DFT results

compound	space group	system	method	remark	result
ZrHf$_2$C$_2$Si	#156	(0001)-plane biaxial strain: -1.2%	PET-OMat-S (machine-learned potential)	-	energy relative to the unstrained cell 4.866 meV/atom; mean in-plane stress, positive in tension -4.439 GPa
TiTaGe$_2$	#25	(100)-plane biaxial strain: -2%	MACE-MPA-0 (machine-learned potential)	-	energy relative to the unstrained cell 4.756 meV/atom; mean in-plane stress, positive in tension -1.944 GPa
cuprite (Cu$_2$O)	-	uniaxial [111] strain of -1.5%	PET-OMat-S (machine-learned potential)	-	energy relative to the unstrained cell 0.130 meV/atom; uniaxial stress, positive in tension -0.121 GPa
SnSi6C7	R3m	+4.5% shear strain between [0001] and [1-100]	GFN1-xTB (tight binding)	-	energy relative to the unstrained cell 7.377 meV/atom; shear stress 4.571 GPa
tetragonal BaFe$_2$As$_2$	#139	(001)-plane biaxial strain: -1%	PET-MAD-S 1.6 (machine-learned potential)	-	energy relative to the unstrained cell 1.641 meV/atom; mean in-plane stress, positive in tension -1.314 GPa
rhombohedral Ba$_2$BiTaO$_6$	-	(0001)-plane biaxial strain: -3%	GGA-PBE	doubtful	energy relative to the unstrained cell 19.73 meV/atom
γ-CuI	-	(111) in-plane biaxial strain of -2.25%, no out-of-plane cell relaxation	PET-OMAD-S (machine-learned potential)	-	energy relative to the unstrained cell 9.887 meV/atom; mean in-plane stress, positive in tension -2.788 GPa
InGa2P2As	Imm2	+1.2% uniaxial strain along [100]	GFN1-xTB (tight binding)	-	energy relative to the unstrained cell 0.914 meV/atom; uniaxial stress, positive in tension 1.010 GPa